[PET-OMat-S (machine-learned potential)] ZnAgCa4 in P4/mmm, tetragonal: wavenumber of the lowest-lying optical phonon at the Brillouin zone centre (negative if imaginary) = 47.03 cm⁻¹
[LDA] AlB2-type TiB2 in P6/mmm, hexagonal, [11-20] axis strained uniaxially by -2.25%: wavenumber of the lowest-lying optical phonon at the Brillouin zone centre (negative if imaginary) = 529.6 cm⁻¹
[PBEsol] Nb2WAl3 in R-3m: wavenumber of the lowest-lying optical phonon at the Brillouin zone centre (negative if imaginary) = 79.38 cm⁻¹, phonon-limited in-plane resistivity ρab at 300 K = 72.17 μΩ cm, phonon-limited resistivity along the c axis at 300 K = 43.49 μΩ cm, λep = 0.768, electron mean free path at 300 K = 2.652 nm
[SevenNet-l3i5 (machine-learned potential)] PtAg5 in Cmmm: wavenumber of the lowest-lying optical phonon at the Brillouin zone centre (negative if imaginary) = 91.05 cm⁻¹